Computed values

galena (PbS), interstitial ruthenium atom (Ru_i) by r2SCAN+rVV10 (remark: this charge state isn't settled) -> QTAIM charge of the Ru atom with the defect in the +2 charge state 0.36 e, QTAIM charge of the Ru atom with the defect in the 0 charge state 0.17 e